Within r²SCAN, LaScIrO6 (lanthanum scandium iridium oxide) in P-31c is found to have an elastic stiffness C11 of 229 GPa, an elastic stiffness C12 of 121 GPa, an elastic stiffness C13 of 102 GPa, an elastic stiffness C33 of 156 GPa, an elastic stiffness C44 of 54.7 GPa and an elastic stiffness C15 of 18.1 GPa.
Within r2SCAN+rVV10, PHSF2 in P21/c is found to have an elastic stiffness C46 of -1.1 GPa.
Within r²SCAN, YRhSb (yttrium rhodium antimonide) in Pnma is found to have an elastic stiffness C11 of 169 GPa, an elastic stiffness C12 of 66.0 GPa, an elastic stiffness C13 of 72.6 GPa, an elastic stiffness C22 of 198 GPa, an elastic stiffness C23 of 132 GPa and an elastic stiffness C33 of 193 GPa.
Tb2RuGe2 in C2/m was studied in r²SCAN, where its elastic stiffness C11 equals 162 GPa, its elastic stiffness C12 equals 74.6 GPa, its elastic stiffness C13 equals 54.0 GPa, its elastic stiffness C22 equals 180 GPa, its elastic stiffness C23 equals 71.1 GPa and its elastic stiffness C33 equals 192 GPa.
Within r²SCAN, the Pt-Zn-Sn compound PtZnSn in F-43m is found to have an elastic stiffness C11 of 148 GPa, an elastic stiffness C12 of 110 GPa and an elastic stiffness C44 of 31.0 GPa.
BaNi3Ga2 in P6/mmm was studied in r²SCAN, where its elastic stiffness C11 equals 144 GPa, its elastic stiffness C12 equals 60.6 GPa, its elastic stiffness C13 equals 77.5 GPa, its elastic stiffness C33 equals 179 GPa and its elastic stiffness C44 equals 49.7 GPa.
Within r2SCAN+rVV10, La6SbAs2S3 in C2/m is found to have an elastic stiffness C46 of -11.1 GPa.
LaFeGe2 (lanthanum iron germanide) in P-1 was studied in r²SCAN, where its elastic stiffness C11 equals 140 GPa, its elastic stiffness C12 equals 57.6 GPa, its elastic stiffness C13 equals 53.9 GPa, its elastic stiffness C22 equals 141 GPa, its elastic stiffness C23 equals 62.4 GPa and its elastic stiffness C33 equals 135 GPa.
Y4RhSeS2 in P2/m was studied in r²SCAN, where its elastic stiffness C11 equals 121 GPa, its elastic stiffness C12 equals 51.1 GPa, its elastic stiffness C13 equals 57.2 GPa, its elastic stiffness C22 equals 140 GPa, its elastic stiffness C23 equals 56.5 GPa and its elastic stiffness C33 equals 122 GPa.
C24H28O11S2 in C2 was studied in r2SCAN+rVV10, where its elastic stiffness C11 equals 18.9 GPa, its elastic stiffness C12 equals 7.8 GPa, its elastic stiffness C13 equals 12.8 GPa, its elastic stiffness C22 equals 18.0 GPa, its elastic stiffness C23 equals 9.4 GPa and its elastic stiffness C33 equals 16.4 GPa.
the Sr-Pd-Ag compound SrPd3Ag2 in P6/mmm was studied in r²SCAN, where its elastic stiffness C11 equals 148 GPa, its elastic stiffness C12 equals 66.8 GPa, its elastic stiffness C13 equals 68.6 GPa, its elastic stiffness C33 equals 205 GPa and its elastic stiffness C44 equals 39.9 GPa.
CoTa2F12 (cobalt tantalum fluoride) in P-1 was studied in r2SCAN+U+rVV10, where its elastic stiffness C45 equals 0.1 GPa, its elastic stiffness C46 equals -1.4 GPa and its elastic stiffness C56 equals -5.1 GPa.
PrC6N9 in Cmcm was studied in r²SCAN, where its elastic stiffness C11 equals 141 GPa, its elastic stiffness C12 equals 32.0 GPa, its elastic stiffness C13 equals 36.9 GPa, its elastic stiffness C22 equals 39.9 GPa, its elastic stiffness C23 equals 9.3 GPa and its elastic stiffness C33 equals 36.0 GPa.
CaSeO3 in P21/c was studied in r2SCAN+rVV10, where its elastic stiffness C46 equals -0.5 GPa.
Sn4O9P2 in P21/c was studied in r²SCAN, where its elastic stiffness C46 equals 1.0 GPa.
Within r²SCAN, Sr3WN4 (strontium tungsten nitride) in Pmn21 is found to have an elastic stiffness C11 of 113 GPa, an elastic stiffness C12 of 83.1 GPa, an elastic stiffness C13 of 64.1 GPa, an elastic stiffness C22 of 118 GPa, an elastic stiffness C23 of 62.7 GPa and an elastic stiffness C33 of 78.6 GPa.